Computed values

## hydroxylated α-Al2O3(0001), with 15.3 bridging OH per nm², surface Al atom (bonded to 5 O; 1.3 Å below the adsorbate-free surface's top heavy atom) beside the adsorbed product of the step OH* + CF3COOH → O2CCF3* + H2O, coverage 0.73 per nm²
HSE06 ΔSCF on r2SCAN+rVV10 geometries results
remark: its lab check passed, but had no case like this; its calibration, in a metal, may not carry over; the product may have lower forms
core-level Al 2p3/2 binding energy (from the vacuum level of the adsorbate-free surface, calibrated to one measured line): 77.84 eV

## AlN(10-10), with one F on each top Al and one H on each top N
r2SCAN ΔSCF on r2SCAN+rVV10 geometries results
remark: its lab check passed, but had no case like this; its calibration, in a metal, may not carry over
core-level Al 2p3/2 binding energy (interior line, about 6 Å deep, from the vacuum level, calibrated to one measured line): 80.05 eV

## am-SiO2 with a surface concentration of 4.1 Si-CH3 moieties per nm², Al atom (in C4H10Al; bonded to 2 C, and to O of the surface) of reacted AlEt3 (split into C4H10Al (on O) and C2H5 (on Si)), coverage 0.69 per nm²
r2SCAN ΔSCF on r2SCAN+rVV10 geometries results
remark: its lab check passed, but had no case like this; one small patch, and a learned potential made the glass; its calibration, in a metal, may not carry over; other products may be lower
core-level Al 2p3/2 binding energy (from the vacuum level of the adsorbate-free surface, calibrated to one measured line): 79.12 eV

## bare NiAl(110), surface Al atom (bonded to 6 Ni and 4 Al, and to Se of the adsorbate; level with the adsorbate-free surface's top heavy atom; one of 2 alike) beside reacted H2Se (split into Se (on Al and Ni) and 2 × H (on Ni)), coverage 1.08 per nm²
r2SCAN ΔSCF on r2SCAN+rVV10 geometries results
remark: its lab check passed, but had no case like this; its calibration, in a metal, may not carry over; other products may be lower
core-level Al 2p3/2 binding energy (from the Fermi level, calibrated to one measured line): 72.78 eV

## bare, unpassivated (110) RuAl, surface Al atom (bonded to 6 Ru and 3 Al, and to O of the adsorbate; level with the adsorbate-free surface's top heavy atom) beside intact adsorbed OH, coverage 1.00 per nm²
PBEsol ΔSCF on r2SCAN+rVV10 geometries results
remark: its lab check passed, but had no case like this; its calibration, in a metal, may not carry over
core-level Al 2p3/2 binding energy (from the Fermi level, calibrated to one measured line): 72.35 eV